Calculations on P-4m2 GaAlAs2 doped with 1.4×10²¹ cm⁻³ Be (12.5% of the Ga sites) (ordered alloy, periodic array of neutral dopants, at the undoped r2SCAN lattice, no spin-orbit coupling) with TASK on r²SCAN geometries (remark: not checked against measurements) yield an undoped-host Γ-valley offset EΓ − Ec of 0.159 eV, a Gamma-valley energy shift with respect to the CB edge due to doping of -0.019 eV, a Γ→M conduction valley energy at fraction 0.94 relative to the conduction band edge (undoped host) of 0.352 eV and a change on doping in the energy of the conduction valley at 0.94 of the way from Γ to M relative to the band edge of -0.049 eV.
Calculations on GaAlAs2:Mg (P-4m2, [Mg] = 6.8×10²⁰ cm⁻³, 6.25% of Ga sites) (ordered alloy, periodic array of neutral dopants, at the undoped r2SCAN lattice, no spin-orbit coupling) with LAK on r²SCAN geometries (remark: not checked against measurements) yield an undoped-host Γ-valley offset EΓ − Ec of 0.143 eV, a Gamma-valley energy shift with respect to the CB edge due to doping of 0.044 eV, a Γ→M conduction valley energy at fraction 0.94 relative to the conduction band edge (undoped host) of 0.248 eV and a change on doping in the energy of the conduction valley at 0.94 of the way from Γ to M relative to the band edge of 0.007 eV.